crystal  symmetry  system  method  remark  result
vanadium gold sulfide (V₂AuS₄)  Imm2, orthorhombic  (1 1 0)-oriented surface, film 9.2 angstroms in thickness  HSE12s  -  work function φ 4.95 eV
Nb₄AsP₃  Pm, monoclinic  neutral P-site vacancy (site 1 of 6), supercell of 32 atoms  vdW-DF2  -  calculated E_gap (HOMO-LUMO) 0.000 eV
cobalt hafnium silicide (Co₂HfSi₂)  I4/mmm, tetragonal  Fe substitutional on Si, site fraction 1/10  r2SCAN+rVV10  -  mean density of states in a window of roughly ±0.4 eV centred on E_F 0.531 states/eV per atom
D022 NbAl₃  -  Rh substitutional on Al (site 2 of 2), site fraction 1/27  DFT (PBEsol)  -  energy of substitution 0.11 eV
cadmium chloride (CdCl₂)  Fdd2, orthorhombic  -  optPBE-vdW  -  directional harmonic mean hole mass ⟨1/m_h*⟩⁻¹ 1.264 m0
D019 Ni₃In  -  Y substitutional on In, site fraction 1/6  hybrid DFT (HSE06)  doubtful: the average over energy may be far from the value at the Fermi level itself, and can even change the other way  DOS spin polarization near E_F -27.90 %
lanthanum cobalt antimonide (LaCoSb₂)  P4/nmm, tetragonal  (1 0 1)-oriented surface, film 8.0 angstroms in thickness  HSE03  doubtful  work function φ 4.17 eV
CdI2-type ZrTe₂  -  -  rev-vdW-DF2  -  mean density of states in a window of roughly ±0.4 eV centred on E_F 0.340 states/eV per atom